DFT results

| crystal | system | method | remark | energy of solution with corundum consumed and monoclinic HfO2 released [eV per Al] | change in E_vac(dopant side) − E_vac(far side) due to doping [eV] |
|---|---|---|---|---|---|
| free-standing (-111) slab of monoclinic (P21/c) HfO2 with 6 cation layers | bare, doped with 2 Al for Hf and 1 O vacancy per 44 Å² cell, dopants in the second cation layer | r2SCAN+rVV10 | not checked against measurements | 1.218 | -0.28 |